DFT results

## Hf2GeSiO8 [I-4m2]
PBE results
V/N: 11.4 A^3/atom

## ZnSnPAs [Pmm2], uniaxial [010] strain of -1%
rev-vdW-DF2 results
V/N: 24.7 A^3/atom

## YScInN3 [P3m1]
PET-OMat-S (machine-learned potential) results
V/N: 13.1 A^3/atom

## NaSb [P63/mmc]
PBEsol results
remark: doubtful
Fermi-surface average of v_F: 3.684 10⁵ m/s